First-principles data

MACE-MPA-0+D3(BJ) (machine-learned potential) run on Re2S3Te [P-1], Cl substituting for S (site 2 of 3), 1 in 18 finished: ΔE_sub = 1.02 eV